DFT results

When Sn$_3$BaO$_4$ (Cm, #8) is calculated with r²SCAN+rVV10, the mean electron mass is 0.70 m_e.
When ordered Zn$_{0.5}$Cd$_{0.5}$Bi$_2$O$_6$ (Pm, #6) (biaxial ε$_∥$ = +0.8%, (100) plane) is calculated with PET-OMat-S+D3(BJ) (machine-learned potential), the volume is 14.3 Å³/atom.